Simulation summary

## GaPdY [Pnma], (001) surface plane, d_slab = 11.3 Å
HSE06 hybrid DFT results
WF: 3.12 eV

## As2Nb [C2/m], (100) surface plane, d_slab = 8.1 Å
HSE06 hybrid DFT results
remark: doubtful
WF: 4.86 eV

## Ca2Rh2Zn [C2/c], (100) surface plane, d_slab = 14.1 Å
HSE06 hybrid DFT results
WF: 3.02 eV

## Ni2ScZr2 [P4/mbm], (100) surface plane, d_slab = 14.5 Å
r2SCAN meta-GGA results
WF: 3.83 eV

## NiPd3 [P63/mmc], (0001) surface plane, d_slab = 4.4 Å
GGA-PBEsol results
WF: 5.27 eV

## Cr6W7 [R-3m], (10-11) surface plane, d_slab = 12.4 Å
HISS results
WF: 4.58 eV

## TaTe3 [P21/m], two-dimensional (2D) nanosheet, 2-layer slab
rVV10 results
WF: 4.59 eV

## GeTa2 [I4/mcm], (101) surface plane, d_slab = 4.0 Å
r2SCAN meta-GGA results
WF: 4.31 eV

## LaRuNiGa2 [P4/nmm], (100) surface, 8.7 Å film
r2SCAN+rVV10 results
WF: 3.92 eV

## CuNi2Sn4 [R-3m], (10-11) surface plane, d_slab = 3.6 Å
DFT-LDA results
WF: 4.35 eV

## VW2 [I4/mmm], (001) surface, 4.6 Å film
HSE06 hybrid DFT results
WF: 3.59 eV

## Sc2ZrGa2, (101) film, about 12 Å thick (on the ordered crystal's own axes), with Al for the outermost Ga
HSE06 hybrid DFT results
WF: 3.50 eV